{"compound": "amorphous Y2O3", "system": "reaction Y-O + HCl → Y-Cl + H-O of one molecule with one Y-O bond, at one 2.27 Å bond picked for a low product, with the attacked Y bonded to 7 O, and the leaving O to 4 Y at angles of 93°, 123° and 133° to the bond, before the molecule comes", "method": "r2SCAN+rVV10", "remark": "a learned potential made the glass", "partial charge of the attacked yttrium from Bader analysis [e]": 2.25, "Bader charge on the leaving O atom [e]": -1.45}